First-principles data

monoclinic ordered Mg₀.₁₂₅Cd₀.₁₂₅Zn₀.₇₅O (Cm, #8) / SevenNet-0 (machine-learned potential) / transverse speed of sound in a polycrystal: 2.626 km/s / elastic Debye temperature: 375.6 K
orthorhombic Ca₆N₂AsP (Pmn2₁, #31) / PET-MAD-S 1.6 (machine-learned potential) / transverse speed of sound in a polycrystal: 3.786 km/s / elastic Debye temperature: 451.9 K
monoclinic MgBe₃O₄ (Cm, #8) / MACE-MPA-0 (machine-learned potential) / transverse speed of sound in a polycrystal: 5.377 km/s / elastic Debye temperature: 880.3 K
cubic ordered Al₀.₇₅Ga₀.₂₅Sb (P4̄3m, #215) / GGA-PBEsol / transverse speed of sound in a polycrystal: 2.540 km/s / elastic Debye temperature: 273.4 K